{"compound": "ZnCdC2O6", "space_group": "R-3", "method": "DFT-r2SCAN", "remark": "doubtful: it includes the strain energy of another functional's geometry", "mixing enthalpy with respect to R-3c CdCO₃ and R-3c ZnCO₃ [meV per atom]": -1.348}